Calculated properties

At the transition-state theory on PBEsol with r2SCAN+rVV10's prefactor level, a single Ru adatom on one layer of pseudomorphic Au on W(110) (remark: not checked against measurements; the added element's arrangement is assumed) shows a jump rate per path along the easiest diffusion direction at 25 °C of 2900 s⁻¹, a jump rate per path along the easiest diffusion direction at 100 °C of 180000 s⁻¹, a jump rate per path along the easiest diffusion direction at 250 °C of 2e+07 s⁻¹ and a jump rate per path along the easiest diffusion direction at 400 °C of 2.8e+08 s⁻¹. According to transition-state theory on r2SCAN+rVV10 with PBEsol's prefactor, a single Ru adatom on 1 ML pseudomorphic Co/Cu(100) (remark: not checked against measurements; the adatom is metastable, as it's lower once it enters or rearranges the surface; the added element's arrangement is assumed) has a jump rate per path along the easiest diffusion direction at 25 °C of 0.92 s⁻¹, a jump rate per path along the easiest diffusion direction at 100 °C of 290 s⁻¹, a jump rate per path along the easiest diffusion direction at 250 °C of 210000 s⁻¹ and a jump rate per path along the easiest diffusion direction at 400 °C of 8e+06 s⁻¹.